When Hf2SnS4TeSe [Cm] is calculated with r²SCAN+D3(BJ), the frequency of the lowest Γ-point optical mode (negative values denote imaginary frequencies) is 45.62 1/cm.